Simulation summary

Within HSE06, Si replacing As in zincblende AlAs (#216) (net charge -1 e) is found to have a distance between Si and its 4 nearest Al neighbours of 2.40 Å and a force constant k of the Si–Al stretch (4 nearest Al atoms) of 7.6 eV/Å².